rev-vdW-DF2 + harmonic transition-state theory run on outward diffusion of O at the Ir(111) surface, the most weakly bound atom of an adsorbed layer of 10.3 O atoms/nm² (6 per cell), with the others left on the surface, from its most stable site 2.15 to 4.3 Å deep to that up to 2.15 Å deep (remark: not checked against measurements) finished: log₁₀ rate constant (s⁻¹) at 200 °C = -7.5, log₁₀ rate constant (s⁻¹) at 300 °C = -3.9, log₁₀ rate constant (s⁻¹) at 400 °C = -1.3
r²SCAN run on substitutional N_O in the a-HfO2-based stack between TiN(001) electrodes, O excess 5.2 nm⁻², 9.5 Å from the electrode's outer plane at interface 1, in the amorphous HfO2, at a site bonded to 4 Hf, 8.6×10¹³ per cm² (remark: one site in one model; includes a wider rearrangement of the stack; not checked against measurements) finished: formation energy with E_F at the electrode Fermi level, relative to N2 and O2 molecules = 4.45 eV
ωB97M-V//ωB97X-D3(BJ) run on gas-phase dissociation AuMe(NH3)⁺ → AuMe⁺ + NH3 (remark: not checked against measurements) finished: ΔE_diss(0 K) = 2.23 eV
transition-state theory on HSE06-D3(BJ)//r2SCAN+rVV10 run on NH2/NH-terminated amorphous Si3N4 (4.3 NH2/nm², 4.3 NH/nm²), reaction N-H* + Ru(tmm)(CO)3 → N-Ru(CO)3(tmm·H)* (Ru(tmm)(CO)3 = tricarbonyl(trimethylenemethane)ruthenium) at a full inhibitor layer of butylamine (bound by BuNH2 → C4H11N*; 1.7 per nm²), less one molecule per cell,, 1.16 nm² cell, gas at 10 Pa (remark: not checked against measurements; a lower path may exist; from a constrained structure, not a true saddle; its edge-sharing tetrahedra may be unusually reactive; one patch of a glass that a learned potential made; the product can fall back, so it assumes a further step that takes 1 s; the slab has a lower form; the true top may be higher; with estimated vibrations) finished: log10 of the net turnover frequency in s⁻¹ at 150 °C, neglecting competing reactions = -13.0, log10 of the net turnover frequency in s⁻¹ at 250 °C, neglecting competing reactions = -13.1, log10 of the net turnover frequency in s⁻¹ at 350 °C, neglecting competing reactions = -13.2
B2GP-PLYP-D3(BJ)//ωB97X-D3(BJ) run on the gas-phase ion-pair formation e⁻ + MnBr → Mn⁺ + Br⁻ + e⁻ (remark: not checked against measurements) finished: 0 K thermochemical threshold energy = 6.98 eV
PBEsol on HSE06 geometries run on Si3N4 on polar-face Al0.25Ga0.75N, model's only N atom bonded to two Si in the amorphous Si3N4 in a stack (remark: atoms' shifts narrowly missed their lab check; one small model of the interface; includes this model's interface dipole) finished: initial-state N 1s binding-energy shift (relative to the mean line inside the Al0.25Ga0.75N) = -1.31 eV
RPBE on rescaled r2SCAN geometries run on Ru (P63/mmc), free-standing 1.22 nm diameter [0001] nanowire, 37 atoms per repeat, 300 K, current along the wire (remark: not checked against measurements; functionals differ widely on its moments; the k-mesh may miscount a channel) finished: conductance in the ballistic limit = 10.1 G₀, ballistic conductance per unit cross-sectional area = 0.656 ×10¹⁵ S/m², ballistic conductance per unit area relative to bulk = 0.398, bulk-normalized conductivity (CRTA, same τ as bulk) = 0.0978, G↑/(G↑ + G↓) in the ballistic limit (↑ = majority spin) = 54 %
PBEsol ΔSCF on r2SCAN geometries run on diamond cubic Si (Fd-3m), Ga on Si's site next to interstitial Cu, charge 0, atom: Cu with 1 Ga at 2.39 Å and 9 Si at 2.47 to 2.81 Å, part of the defect (remark: such values missed their lab check, which had only other elements; one k-point can split like atoms by about 0.3 eV) finished: Cu 2p core-level binding energy shift relative to interstitial Cu in charge state +1 = -0.57 eV